DFT results

formula & space group & theory & clamped-ion permittivity ε_∞ computed with the r2SCAN functional \\
\hline
KCuPdSe5 & P2_1/m & r2SCAN & 8.74 \\
beryllium polyphosphate (BeP2O6) & P4_32_12 & r2SCAN & 2.45 \\